Calculated properties

r²SCAN predicts that ZrNb2Si (No. 63) has an imaginary part of the interband dielectric function at 0.5 eV of 46, an imaginary part of the interband dielectric function at 0.75 eV of 43, an imaginary part of the interband dielectric function at 1 eV of 37, an imaginary part of the interband dielectric function at 1.25 eV of 30, an imaginary part of the interband dielectric function at 1.5 eV of 31 and an imaginary part of the interband dielectric function at 2 eV of 24.

r²SCAN predicts that Ti2FeCo3 (No. 166) has an imaginary part of the interband dielectric function at 3 eV of 21 and an imaginary part of the interband dielectric function at 5 eV of 7.9.

r²SCAN gives Zr3Cu4Ge2 (No. 189) an imaginary part of the interband dielectric function at 0.5 eV of 42, an imaginary part of the interband dielectric function at 0.75 eV of 28, an imaginary part of the interband dielectric function at 1 eV of 27, an imaginary part of the interband dielectric function at 1.25 eV of 24, an imaginary part of the interband dielectric function at 1.5 eV of 23 and an imaginary part of the interband dielectric function at 2 eV of 22.

r²SCAN gives Hf2NiPd3 (No. 99) an imaginary part of the interband dielectric function at 3 eV of 13 and an imaginary part of the interband dielectric function at 5 eV of 12.

r²SCAN gives LaAg2In3 (No. 12) an imaginary part of the interband dielectric function at 0.5 eV of 74, an imaginary part of the interband dielectric function at 0.75 eV of 56, an imaginary part of the interband dielectric function at 1 eV of 51, an imaginary part of the interband dielectric function at 1.25 eV of 38, an imaginary part of the interband dielectric function at 1.5 eV of 32 and an imaginary part of the interband dielectric function at 2 eV of 23.

r²SCAN predicts that AgZn4Al (No. 15) has an imaginary part of the interband dielectric function at 3 eV of 13 and an imaginary part of the interband dielectric function at 5 eV of 2.5.

r²SCAN predicts that CaZr2Rh3 (P4/mmm) has an imaginary part of the interband dielectric function at 0.5 eV of 67, an imaginary part of the interband dielectric function at 0.75 eV of 45, an imaginary part of the interband dielectric function at 1 eV of 34, an imaginary part of the interband dielectric function at 1.25 eV of 23, an imaginary part of the interband dielectric function at 1.5 eV of 16 and an imaginary part of the interband dielectric function at 2 eV of 10.

r²SCAN gives Mn2CoAl (No. 99) an imaginary part of the interband dielectric function at 0.5 eV of 27, an imaginary part of the interband dielectric function at 0.75 eV of 20, an imaginary part of the interband dielectric function at 1 eV of 21, an imaginary part of the interband dielectric function at 1.25 eV of 18, an imaginary part of the interband dielectric function at 1.5 eV of 20 and an imaginary part of the interband dielectric function at 2 eV of 18.

r²SCAN gives LaYMg6 (No. 166) an imaginary part of the interband dielectric function at 3 eV of 7.8 and an imaginary part of the interband dielectric function at 5 eV of 5.0.

r²SCAN gives Ca2Ag (No. 12) an imaginary part of the interband dielectric function at 3 eV of 2.1 and an imaginary part of the interband dielectric function at 5 eV of 2.6.

r²SCAN predicts that Y4SbPS2 (P2/m) has an imaginary part of the interband dielectric function at 0.5 eV of 22, an imaginary part of the interband dielectric function at 0.75 eV of 6.9, an imaginary part of the interband dielectric function at 1 eV of 6.9, an imaginary part of the interband dielectric function at 1.25 eV of 4.0, an imaginary part of the interband dielectric function at 1.5 eV of 3.7 and an imaginary part of the interband dielectric function at 2 eV of 4.2.

r²SCAN gives GaZrSe (No. 139) an imaginary part of the interband dielectric function at 0.5 eV of 17, an imaginary part of the interband dielectric function at 0.75 eV of 10, an imaginary part of the interband dielectric function at 1 eV of 6.4, an imaginary part of the interband dielectric function at 1.25 eV of 5.0, an imaginary part of the interband dielectric function at 1.5 eV of 13 and an imaginary part of the interband dielectric function at 2 eV of 14.

r²SCAN gives Sr2TaNb4O9 (No. 123) an imaginary part of the interband dielectric function at 0.5 eV of 1.1, an imaginary part of the interband dielectric function at 0.75 eV of 3.2, an imaginary part of the interband dielectric function at 1 eV of 6.2, an imaginary part of the interband dielectric function at 1.25 eV of 11, an imaginary part of the interband dielectric function at 1.5 eV of 14 and an imaginary part of the interband dielectric function at 2 eV of 7.8.

r²SCAN gives Ni4RhZn5 (No. 123) an imaginary part of the interband dielectric function at 3 eV of 7.6 and an imaginary part of the interband dielectric function at 5 eV of 7.3.

r²SCAN gives Y4Ni2Ge4Bi (No. 12) an imaginary part of the interband dielectric function at 3 eV of 14 and an imaginary part of the interband dielectric function at 5 eV of 9.0.

r²SCAN gives HfNi2ZnAl4 (No. 139) an imaginary part of the interband dielectric function at 0.5 eV of 39, an imaginary part of the interband dielectric function at 0.75 eV of 44, an imaginary part of the interband dielectric function at 1 eV of 25, an imaginary part of the interband dielectric function at 1.25 eV of 20, an imaginary part of the interband dielectric function at 1.5 eV of 18 and an imaginary part of the interband dielectric function at 2 eV of 16.

r²SCAN gives Li2RhIn (No. 216) an imaginary part of the interband dielectric function at 3 eV of 7.0 and an imaginary part of the interband dielectric function at 5 eV of 1.7.

r²SCAN predicts that Ta3Zn3N (Fd-3m) has an imaginary part of the interband dielectric function at 3 eV of 14 and an imaginary part of the interband dielectric function at 5 eV of 14.

r²SCAN gives Mg6Au5Sn (No. 71) an imaginary part of the interband dielectric function at 0.5 eV of 160, an imaginary part of the interband dielectric function at 0.75 eV of 85, an imaginary part of the interband dielectric function at 1 eV of 62, an imaginary part of the interband dielectric function at 1.25 eV of 40, an imaginary part of the interband dielectric function at 1.5 eV of 28 and an imaginary part of the interband dielectric function at 2 eV of 11.

r2SCAN+rVV10 predicts that BaSrNiZn (No. 160) has an imaginary part of the interband dielectric function at 3 eV of 5.2 and an imaginary part of the interband dielectric function at 5 eV of 1.9.

r²SCAN gives La2ZnIn8 (No. 123) an imaginary part of the interband dielectric function at 0.5 eV of 111, an imaginary part of the interband dielectric function at 0.75 eV of 67, an imaginary part of the interband dielectric function at 1 eV of 47, an imaginary part of the interband dielectric function at 1.25 eV of 38, an imaginary part of the interband dielectric function at 1.5 eV of 32 and an imaginary part of the interband dielectric function at 2 eV of 20.

r²SCAN gives Sc5IrGa4 (P4/mmm) an imaginary part of the interband dielectric function at 3 eV of 14 and an imaginary part of the interband dielectric function at 5 eV of 10.

r²SCAN predicts that RuIrZnGa (No. 216) has an imaginary part of the interband dielectric function at 3 eV of 11 and an imaginary part of the interband dielectric function at 5 eV of 5.7.

r²SCAN gives CaAgZn2 (No. 63) an imaginary part of the interband dielectric function at 0.5 eV of 93, an imaginary part of the interband dielectric function at 0.75 eV of 51, an imaginary part of the interband dielectric function at 1 eV of 36, an imaginary part of the interband dielectric function at 1.25 eV of 26, an imaginary part of the interband dielectric function at 1.5 eV of 18 and an imaginary part of the interband dielectric function at 2 eV of 15.

r²SCAN gives RhPt6Au (No. 123) an imaginary part of the interband dielectric function at 0.5 eV of 104, an imaginary part of the interband dielectric function at 0.75 eV of 120, an imaginary part of the interband dielectric function at 1 eV of 76, an imaginary part of the interband dielectric function at 1.25 eV of 48, an imaginary part of the interband dielectric function at 1.5 eV of 33 and an imaginary part of the interband dielectric function at 2 eV of 23.

r²SCAN gives Nb4Au2CN (No. 164) an imaginary part of the interband dielectric function at 0.5 eV of 46, an imaginary part of the interband dielectric function at 0.75 eV of 26, an imaginary part of the interband dielectric function at 1 eV of 24, an imaginary part of the interband dielectric function at 1.25 eV of 27, an imaginary part of the interband dielectric function at 1.5 eV of 31 and an imaginary part of the interband dielectric function at 2 eV of 24.

r²SCAN predicts that LaCu9Ag2 (R-3m) has an imaginary part of the interband dielectric function at 3 eV of 12 and an imaginary part of the interband dielectric function at 5 eV of 5.7.

r²SCAN gives Ca3PdAl3Ge2 (P-62m) an imaginary part of the interband dielectric function at 3 eV of 15 and an imaginary part of the interband dielectric function at 5 eV of 6.9.

r²SCAN gives V (No. 51) an imaginary part of the interband dielectric function at 3 eV of 23 and an imaginary part of the interband dielectric function at 5 eV of 10.

r²SCAN predicts that Sc3Ni2RhSn3 (No. 189) has an imaginary part of the interband dielectric function at 3 eV of 15 and an imaginary part of the interband dielectric function at 5 eV of 8.3.

r²SCAN predicts that Zr4PtN2 (No. 63) has an imaginary part of the interband dielectric function at 3 eV of 10 and an imaginary part of the interband dielectric function at 5 eV of 9.1.

r²SCAN predicts that Sr4Pd3Ag (No. 25) has an imaginary part of the interband dielectric function at 0.5 eV of 11, an imaginary part of the interband dielectric function at 0.75 eV of 20, an imaginary part of the interband dielectric function at 1 eV of 23, an imaginary part of the interband dielectric function at 1.25 eV of 19, an imaginary part of the interband dielectric function at 1.5 eV of 15 and an imaginary part of the interband dielectric function at 2 eV of 13.